Calculated properties

r²SCAN on r²SCAN+rVV10 geometries gives a C atom (in C2H6NSi; bonded to 2 H, N and Si) of the adsorbed product of the step O-SiH(NMe2)2* → O-SiH(NMeCH2)* + HNMe2 (earlier: SiH(NMe2)3 binds at O-H and loses NMe2 as HNMe2) on OH-terminated amorphous SiO2 (4.1 OH nm⁻²) (coverage 0.69 per nm²) (remark: one small patch, and a learned potential made the glass; the surface is metastable, as it has a lower form; the product may have lower forms) a ground-state QTAIM charge of C of -0.39 e, a Bader charge on core-ionised C, counting the hole's positive charge of -1.06 e and an adsorbate Bader electron gain in the core-hole state (overstates charge transfer) of 0.11.